DFT results

| formula | space group | case | theory | remark | result |
|---|---|---|---|---|---|
| LuB4 | P4/mbm | r2SCAN structure | HSE06 + Boltzmann transport with a constant mean free path | not checked against measurements | relative resistivity change in a transverse magnetic field (orbital effect, averaged over three axes, B times mean free path of 100 T nm) 3.4 %; relative resistivity change in a transverse magnetic field (orbital effect, averaged over three axes, B times mean free path of 1000 T nm) 99 %; orbital Δρ/ρ (B ∥ I, three-axis average, Bℓ = 100 T nm) 1.5 %; orbital Δρ/ρ (B ∥ I, three-axis average, Bℓ = 1000 T nm) 25 % |
| elemental silicon | - | substitutional selenium atom neighboring a substitutional tin atom, charge 0, atom: Sn with 3 Si at 2.52 Å and 1 Se at 2.70 Å, part of the defect | HSE06 ΔSCF on r²SCAN geometries | such values missed their lab check, which had only other elements; one k-point can split like atoms by about 0.3 eV | Sn 3d binding energy minus that of tin substituting for silicon in charge state 0 0.43 eV |
| In-Ga-Zn oxide (amorphous, 1:1:4 metal atomic ratio) | - | Zn atom (bonded to 5 O; to 4 O without the defect; 2.98 Å from the defect) at interstitial H (charge -1; as a hydroxyl; nearest metals Ga at 2.4 Å, Zn at 2.5 Å, Zn at 2.6 Å, Ga at 2.8 Å and Ga at 3.0 Å) | DFT (r2SCAN) | not checked against measurements; a learned potential made the glass; it may ionize in a larger cell; metals trap two of the electrons, and in HSE06 such forms are almost never as stable as charge +1; without the cell's charged background, about 0.2 eV higher per unit of positive charge; with the core hole its sign may differ | initial-state contribution to the Zn 1s binding energy shift from the average over Zn atoms in the defect-free film -0.26 eV; defect-induced initial-state shift in the Zn 1s binding energy of the same atom -0.21 eV |
| yttrium monosilicide | Cmcm | off-stoichiometric, +0.2 at.% Y | PBEsol + transition-state theory with r²SCAN vibrations | the same calculation in r2SCAN missed its lab check on diffusion in compounds; a lower path may exist | Arrhenius activation energy of the b-axis mass-transport diffusion coefficient of complete formula units (not a tracer coefficient) at 300 °C 4.86 eV; log10 of the mass-transport (not tracer) diffusion coefficient of whole formula units in cm²/s at 100 °C along the b axis -66.0; log10 of the mass-transport (not tracer) diffusion coefficient of whole formula units in cm²/s at 300 °C along the b axis -43.0; log10 of the mass-transport (not tracer) diffusion coefficient of whole formula units in cm²/s at 400 °C along the b axis -36.7 |
| beta-gallium sesquioxide | - | arsenic interstitial, at the chemical-potential limit giving the lowest formation energy, Δμ(As) = 0 eV (elemental reference) | r²SCAN with HSE06 band edges | a lower state may be missing; an unsure finite-size correction; not checked against measurements | formation energy at the VBM for charge state +5 -6.83 eV; formation energy at the VBM for charge state +4 -4.04 eV; formation energy at the VBM for charge state +3 -3.10 eV; defect formation energy E^f for a mid-gap Fermi level 3.19 eV |
| the reaction TiF4* + AlH3* → AlH3F* + TiF3* on Al-terminated γ-TiAl(110) | - | - | rev-vdW-DF2 | this method missed its lab check | transition-state energy relative to the separately adsorbed reactants 0.58 eV |
| melt-quenched amorphous InGaZnO₄ (quench rate 3 K/ps) | - | O atom (bonded to 1 In and 2 Ga; 3.52 Å from the defect) at interstitial H (charge +1; as a hydroxyl; nearest metals Ga at 2.3 Å, In at 2.5 Å, In at 2.8 Å, In at 3.1 Å and Zn at 3.2 Å) | DFT (r2SCAN) | not checked against measurements; a learned potential made the glass; without the cell's charged background, about 0.2 eV higher per unit of positive charge; with the core hole its sign may differ | initial-state contribution to the O 1s binding energy shift from the average over O atoms in the defect-free film -0.06 eV; defect-induced initial-state shift in the O 1s binding energy of the same atom 0.14 eV |
| Pca2₁ ZrO₂ with 12.5% B on cation sites, compensated by vacancies on 3.12% of O sites | - | stress-free, single Zr₂₈B₄O₆₂ special quasirandom structure, lowest-barrier path found without constraints for polarization reversal in 32 formula units | HSE06 on r²SCAN+rVV10 geometries | not checked against measurements; the polar phase is strongly distorted; the saddle is unconfirmed | ferroelectric switching barrier 62.3 meV per formula unit |
| pristine NiAl(110) | - | surface Ni atom (bonded to 6 Al and 4 Ni, and to O of the adsorbate; 0.2 Å below the adsorbate-free surface's top heavy atom) beside reacted CO2 (split into O (on Al and Ni) and CO (on Ni)), adsorption density 1.08 nm⁻² | RPBE ΔSCF on r²SCAN+rVV10 geometries | its lab check passed, but had no case like this; other products may be lower | Ni 2p3/2 core-level binding energy relative to EF (calibrated against one experimental peak) 852.48 eV; Ni 2p3/2 binding energy shift relative to the substrate peak -0.39 eV |
| amorphous HfO2 with 6.7 OH per nm² | - | surface O atom (bonded to 2 H and Hf; donating an H bond to O; 1.2 Å below the adsorbate-free surface's top heavy atom) beside reacted Si(nPr)Cl3 (split into C3H7Cl2Si (on O) and Cl (on Hf)), coverage 0.84 per nm² | r²SCAN on r²SCAN+rVV10 geometries | one small patch, and a learned potential made the glass; other products may be lower | Bader charge on O in the ground state -1.32 e; Bader charge of O with the core hole (hole charge included) -0.81 e |
| gaseous HfBr(NMe2)2⁺ | - | cation of: bromobis(dimethylamido)hafnium | ωB97M-V//ωB97X-D3(BJ) | - | spin multiplicity of the ground state 1 |
| dissociation of an isolated RhHCl₂ molecule into RhCl₂ and H⁻ upon capture of a free electron | - | - | r²SCAN-D4//ωB97X-D3(BJ) | not checked against measurements; a ground state's spin is unsure | 0 K thermochemical limit for the reaction 1.89 eV |
| otherwise H-covered Ge(110) | - | band of the bend of GeH bonded to two Ge (the lower in wavenumber of 2 such; one mode per cell) at the reacting site after the step GeH3* → GeH* + H2(g) (at two bonded surface atoms (Ge-GeH3 and Ge-H)), 1.4 nm² cell | rev-vdW-DF2 | the product may have lower forms | harmonic frequency 393 1/cm |
| surface-bound TiF₃ on silicon-terminated C54-TiSi₂(111) | - | - | detailed balance with unit sticking on optB88-vdW//rev-vdW-DF2 | the same calculation in rev-vdW-DF2 missed its lab check on binding energies | lg(k_des/s⁻¹) at T = 200 °C -1.8; lg(k_des/s⁻¹) at T = 300 °C 1.4; lg(k_des/s⁻¹) at T = 400 °C 3.5 |
| cubic strontium titanium trioxide | - | silicon substitutional on oxygen | DFT (r2SCAN) | the perfect host is probably unstable at 0 K | minimum Si–O interatomic distance in charge state +6 1.62 angstrom; silicon displacement from the lattice site in the +6 charge state 1.71 angstrom; minimum Si–O interatomic distance in charge state +4 1.67 angstrom; silicon displacement from the lattice site in the +4 charge state 0.92 angstrom; minimum Si–O interatomic distance in charge state +2 1.71 angstrom; silicon displacement from the lattice site in the +2 charge state 0.79 angstrom |
| the gas-phase dissociation MoCpH(CO) → MoH(CO) + Cp | - | - | r²SCAN-D4//ωB97X-D3(BJ) | not checked against measurements | BDE at 0 K 3.82 eV |
| Cd + Tl system (two neutral atoms in free space) | - | lowest-energy electronic solution found, head-on encounter, energy as ECM | scalar-relativistic ωB97M-V | not checked against measurements | minimum approach distance at an energy of 300 eV 1.023 angstrom; minimum approach distance at an energy of 1000 eV 0.765 angstrom; minimum approach distance at an energy of 3000 eV 0.562 angstrom |
| tantalum heminitride | P3̄1m | vacancy-mediated migration of aluminum, substitutional on the Ta site, paired with V_Ta | RPBE on r²SCAN geometries | the same calculation in r2SCAN missed its lab check | activation energy for diffusion with a frozen-in vacancy concentration 3.18 eV |
| In-Ga-Zn oxide (amorphous, 2:1:1 metal atomic ratio) | - | In atom (bonded to 6 O; 2.69 Å from the defect) at interstitial H (charge -1; as a hydroxyl; nearest metals In at 2.5 Å, In at 2.7 Å, Zn at 2.8 Å, Zn at 2.8 Å and In at 2.9 Å) | HSE06 on r²SCAN geometries | such values missed their lab check, which had only other elements; a learned potential made the glass; the structure isn't a minimum in HSE06; metals trap two of the electrons, and in HSE06 such forms are almost never as stable as charge +1; includes a lasting rearrangement of the glass | C_Q (e²qQ/h) of ¹¹⁵In 162 MHz |
| CH₂CC adsorbate on the Al/Co-terminated CoAl(110) facet | - | - | r²SCAN+rVV10//rev-vdW-DF2 | the same calculation in rev-vdW-DF2 missed its lab check; the slab's lower magnetic state isn't used | formation energy referenced to gas-phase CH₄ and H₂ 3.94 eV |
| [MoO₂Cl(OH)(H₂O)₂] in water | - | dist. oct., spin mult. 1 | ωB97M-V/SMD//B3LYP-D4 with no outer waters | - | E_HOMO -10.716 eV; LUMO energy level (E_LUMO, potentially a diffuse state) -0.351 eV; implicit-solvent free energy of solvation -135.0 kJ/mol; total dipole μ_tot 12.65 D |
| dissociative attachment process e + HfCl(OH) → Cl + Hf(OH)⁻ in the gas phase | - | - | ωB97M-V//ωB97X-D3(BJ) | not checked against measurements; the spin-orbit correction may lower a closed shell slightly too much; an electronic state is unsure | 0 K thermochemical limit for the reaction 5.36 eV |
| polar orthorhombic (Pca21) Hf₀.₅Zr₀.₅O₂ with Ge on 6.25% of the cation sites | - | ε = 0% (biaxial), (001) film, Hf₁₅Zr₁₅Ge₂O₆₄ SQS supercell, uniform P reversal, spacer and polar layers trading places | DFT (LDA) | not checked against measurements | ferroelectric switching barrier 31.8 meV per formula unit; total energy change on polarization reversal with the dopant configuration frozen 0.0 meV per formula unit; Ps = ΔP/2 along the c axis 48.6 μC/cm2 |
| Si + K system (two neutral atoms in free space) | - | most stable electronic state found within the spin-unrestricted approach | scalar-relativistic CCSD(T) | unlike r2SCAN's | twice the total spin projection (2S_z) at 0.15 Å 1 |